Calculated properties

Calculations on intermetallic MnFe2Ni2Ir7 (Cmm2) with GGA-PBEsol yield a density of 17.60 g/cm³, a mean distance to the nearest neighbour of 2.552 Å, a lattice constant a of 5.277 Å, a lattice constant b of 15.71 Å, a lattice constant c of 7.418 Å and a mean distance from the Mn site to its 12 nearest neighbours of 2.638 Å. Calculations on intermetallic TaWRuNi5 (Amm2) with r²SCAN yield a density of 12.88 g/cm³, a mean distance to the nearest neighbour of 2.522 Å, a lattice constant a of 4.214 Å, a lattice constant b of 5.142 Å, a lattice constant c of 9.034 Å and a mean distance from the Ru site to its 12 nearest neighbours of 2.593 Å. With r²SCAN+rVV10, we obtain for GeIn2MgO5 (P3m1) a density of 5.994 g/cm³, a mean distance to the nearest neighbour of 2.167 Å, a lattice constant a of 3.266 Å, a lattice constant c of 12.19 Å and a mean distance from the Mg site to its 6 nearest neighbours of 2.190 Å. Calculations on intermetallic MoRu2Zn (Fm-3m) with r²SCAN yield a density of 10.78 g/cm³, a mean distance to the nearest neighbour of 2.629 Å, a lattice constant a of 6.072 Å and a mean distance from the Mo site to its 8 nearest neighbours of 2.629 Å. Calculations on hafnium selenide (Hf2Se3) (C2/m) with r²SCAN yield a density of 8.753 g/cm³, a mean distance to the nearest neighbour of 2.631 Å, a lattice constant a of 6.463 Å, a lattice constant b of 11.18 Å, a lattice constant c of 6.599 Å and a β of the conventional cell of 109.0 °. Calculations on CuCdAlSe3 (Cm) with r²SCAN yield a density of 5.105 g/cm³, a mean distance to the nearest neighbour of 2.430 Å, a lattice constant a of 13.47 Å, a lattice constant b of 4.042 Å, a lattice constant c of 5.815 Å and a β of the conventional cell of 115.4 °. Calculations on S3Se2TeTi3 (P3m1) with r²SCAN+D3(BJ) yield a density of 4.562 g/cm³, a mean distance to the nearest neighbour of 2.496 Å, a lattice constant a of 3.498 Å, a lattice constant c of 18.04 Å and a mean distance from the Ti site to its 6 nearest neighbours of 2.520 Å. Calculations on ruthenium cobalt silicide (Ru2CoSi) (F-43m) with r²SCAN yield a density of 9.305 g/cm³, a mean distance to the nearest neighbour of 2.559 Å, a lattice constant a of 5.910 Å and a mean distance from the Ru site to its 8 nearest neighbours of 2.559 Å. With GGA-PBEsol, we obtain for intermetallic CoRh4Ni2Cu (P4mm) a density of 11.11 g/cm³, a mean distance to the nearest neighbour of 2.550 Å, a lattice constant a of 2.616 Å, a lattice constant c of 14.23 Å and a mean distance from the Rh site to its 12 nearest neighbours of 2.583 Å. Calculations on Ni5Sn2 (P4/mmm) with GGA-PBEsol yield a density of 9.149 g/cm³, a mean distance to the nearest neighbour of 2.558 Å, a lattice constant a of 3.673 Å, a lattice constant c of 7.144 Å and a mean distance from the Ni site to its first shell of neighbours of 2.578 Å. With r²SCAN, we obtain for BaSiBi2 (Cmcm) a density of 7.700 g/cm³, a mean distance to the nearest neighbour of 3.110 Å, a lattice constant a of 4.522 Å, a lattice constant b of 12.11 Å, a lattice constant c of 9.188 Å and a mean distance from the Si site to its 9 nearest neighbours of 3.236 Å. Calculations on intermetallic PtCoNi14 (Amm2) with r²SCAN yield a density of 10.20 g/cm³, a mean distance to the nearest neighbour of 2.462 Å, a lattice constant a of 8.138 Å, a lattice constant b of 4.979 Å, a lattice constant c of 8.642 Å and a mean distance from the Pt site to its 12 nearest neighbours of 2.515 Å. Calculations on BiGe2Se3 (C2/m) with r²SCAN+rVV10 yield a density of 5.787 g/cm³, a mean distance to the nearest neighbour of 2.547 Å, a lattice constant a of 11.27 Å, a lattice constant b of 9.833 Å, a lattice constant c of 7.777 Å and a β of the conventional cell of 128.0 °. With GGA-PBEsol, we obtain for CrFe2AuN (P4/mmm) a density of 11.02 g/cm³, a mean distance to the nearest neighbour of 2.073 Å, a lattice constant a of 3.853 Å, a lattice constant c of 3.804 Å and a mean distance from the Fe site to its 2 nearest neighbours of 1.926 Å. Calculations on barium scandium tin oxide (Ba2ScSnO6) (P4/mmm) (P4/mmm chemical order, 67% hetero-pairs) with r²SCAN yield a density of 6.167 g/cm³ and a mean distance to the nearest neighbour of 2.237 Å. Calculations on GeO8PbS2 (R-3m) with HSE yield a density of 5.173 g/cm³, a mean distance to the nearest neighbour of 1.644 Å, a lattice constant a of 5.370 Å, a lattice constant c of 18.20 Å and a mean distance from the Pb site to its 14 nearest neighbours of 2.985 Å. Calculations on Hf4MgN2O (P-6m2) with r²SCAN yield a density of 11.31 g/cm³, a mean distance to the nearest neighbour of 2.344 Å, a lattice constant a of 3.194 Å, a lattice constant c of 13.00 Å and a mean distance from the O site to its 6 nearest neighbours of 2.375 Å. With GGA-PBEsol, we obtain for WMnAs (P4/nmm) (remark: not the ground state) a density of 11.44 g/cm³, a mean distance to the nearest neighbour of 2.527 Å, a lattice constant a of 3.784 Å, a lattice constant c of 6.358 Å and a mean distance from the W site to its 12 nearest neighbours of 2.705 Å. Calculations on intermetallic Y4Zn2Al (R-3m) with r²SCAN yield a density of 4.850 g/cm³, a mean distance to the nearest neighbour of 3.024 Å, a lattice constant a of 5.005 Å, a lattice constant c of 24.31 Å and a mean distance from the Y site to its first shell of neighbours of 3.208 Å. Calculations on potassium rhenium fluoride (KReF6) (Fm-3m) with GGA-PBEsol yield a density of 3.047 g/cm³, a mean distance to the nearest neighbour of 1.993 Å, a lattice constant a of 9.043 Å and a mean distance from the K site to its 6 nearest neighbours of 2.618 Å. With r²SCAN, we obtain for Zr2CoAs2 (P63/mmc) a density of 7.454 g/cm³, a mean distance to the nearest neighbour of 2.562 Å, a lattice constant a of 3.996 Å, a lattice constant c of 12.61 Å and a mean distance from the Co site to its 3 nearest neighbours of 2.307 Å. Calculations on Zr3PO (R-3) (R-3 order with 62% unlike pairs) with r²SCAN yield a density of 6.086 g/cm³, a mean distance to the nearest neighbour of 2.373 Å, a lattice constant a of 5.949 Å and a lattice constant c of 34.25 Å. With GGA-PBEsol, we obtain for intermetallic U2Co2Ga (P4/mbm) a density of 13.53 g/cm³, a mean distance to the nearest neighbour of 2.564 Å, a lattice constant a of 6.992 Å, a lattice constant c of 3.332 Å and a mean distance from the Co site to its 9 nearest neighbours of 2.679 Å. With r²SCAN, we obtain for SrNi3O4 (Cmmm) a density of 5.245 g/cm³, a mean distance to the nearest neighbour of 1.959 Å, a lattice constant a of 5.342 Å, a lattice constant b of 10.74 Å, a lattice constant c of 3.615 Å and a mean distance from the Ni site to its 4 nearest neighbours of 1.875 Å. With rev-vdW-DF2, we obtain for MnGeSe4 (P2/m) (spins alternating (001) planes) a density of 5.673 g/cm³ and a mean distance to the nearest neighbour of 2.476 Å. With r²SCAN, we obtain for lanthanum copper aluminum germanide (La2Cu3Al4Ge) (P-4m2) a density of 5.687 g/cm³, a mean distance to the nearest neighbour of 2.639 Å, a lattice constant a of 4.304 Å, a lattice constant c of 10.23 Å and a mean distance from the Cu site to its first shell of neighbours of 2.513 Å. Calculations on cobalt metal (Pm-3n) with r²SCAN yield a density of 8.960 g/cm³, a mean distance to the nearest neighbour of 2.284 Å, a lattice constant a of 4.437 Å and a mean distance from the Co site to its first shell of neighbours of 2.557 Å. In experiments on Co (hexagonal, P63/mmc), the density is 8.9 g/cm³ (298 K). Calculations on C3Si4Sn5 (Pm) with r²SCAN yield a density of 5.058 g/cm³, a mean distance to the nearest neighbour of 2.075 Å, a lattice constant a of 6.822 Å, a lattice constant b of 3.815 Å, a lattice constant c of 9.357 Å and a β of the conventional cell of 90.74 °. Calculations on Ag2BaSSe3Ti (Cm) with r²SCAN yield a density of 5.255 g/cm³, a mean distance to the nearest neighbour of 2.530 Å, a lattice constant a of 8.461 Å, a lattice constant b of 10.06 Å, a lattice constant c of 6.483 Å and a β of the conventional cell of 129.9 °. Calculations on intermetallic Cr5Ir (P4/mmm) with r²SCAN (remark: doubtful) yield a density of 9.460 g/cm³, a mean distance to the nearest neighbour of 2.558 Å, a lattice constant a of 2.961 Å, a lattice constant c of 9.054 Å and a mean distance from the Cr site to its 12 nearest neighbours of 2.696 Å. With r²SCAN, we obtain for ordered Cd0.2Hg0.4Zn0.4Te (R3m) a density of 6.523 g/cm³, a mean distance to the nearest neighbour of 2.733 Å, a lattice constant a of 4.514 Å, a lattice constant c of 111.0 Å and a mean distance from the Te site to its 4 nearest neighbours of 2.770 Å. Calculations on B3Ga4N6Sb (R3m) with r²SCAN yield a density of 5.710 g/cm³, a mean distance to the nearest neighbour of 1.753 Å, a lattice constant a of 3.104 Å, a lattice constant c of 54.08 Å and a mean distance from the Sb site to its 3 nearest neighbours of 2.158 Å.